With r2SCAN, we obtain for orthorhombic MnFeB (001) (#69) a specific surface energy of 2.53 J/m².